First-principles data

Compound & Symmetry & System & Theory & Remark & Average electron effective mass [m_e] & experimental value \\
\hline
Mo4SSe5Te2 & Pm & -2.25% uniaxial strain along [010] & PBE+D3(BJ) & - & 0.54 & - \\
cubic CaTiO3 & Pm-3m & pressure: 6 GPa & PBEsol & - & 0.51 & - \\
arsenopyrite (FeAsS) & - & - & RPBE & doubtful & 2.56 & - \\
willemite-II Si3N4 & - & +1.12% [001]/[110] shear strain & LDA & doubtful & 0.61 & Si3N4 (amorphous): electron mass = 0.5 m_e (film, approximate value) \\
Sc2O3 & R-3c & - & PBEsol & - & 1.68 & - \\
CuInW2O8 & P2 & under uniaxial strain of -1% in the [001] direction & r2SCAN & doubtful & 1.98 & - \\
Pb2CaMoO6 & Fm-3m & - & revTPSS & - & 0.70 & - \\
HfZr3O8 & P-4m2 & under biaxial strain of -2.4% in the (001) plane & PBEsol+SOC & - & 0.87 & - \\
Li2NbAsO6 & R3 & - & PBE & - & 1.07 & - \\
AgGaSeS & I212121 & - & PBEsol & - & 0.09 & - \\
In2GaAl2P5 & Cm & under biaxial strain of +2.25% in the (100) plane, other dimensions fixed & PBEsol & - & 0.11 & - \\
LaLuGeI2 & - & 2D slab & PBEsol & doubtful: the gap is so narrow that the bands may be inverted & 0.20 & - \\